{"formula": "MoW2GeSi5", "sg": "No. 8", "xc": "PET-OMAD-S (machine-learned potential)", "volume per atom [Å³ per atom]": 13.6}
{"formula": "GeSi2N4", "sg": "No. 160", "case": "at 10 GPa", "xc": "LDA", "calculated smallest valence-to-conduction band gap at the same k-point [eV]": 2.772}